- fluorine-doped silicate glass (SiOF) with 7 at% F (Si36F8O68 supercell), reaction Si-F + NH3 → Si-NH2 + HF of one molecule with one Si-F bond, at one 1.58 Å bond picked for a low transition state, with the attacked Si bonded to F at 1.58, O at 1.60, O at 1.61 and O at 1.62 Å, and the leaving F to Si at 1.58 Å, the 1st of 2 such: PBE0-D3(BJ) on r2SCAN+rVV10 geometries (remark: the glass is a bond-switching model; the highest of 2 saddles) calculated Γ-point band gap of the cell at the transition state 7.96 eV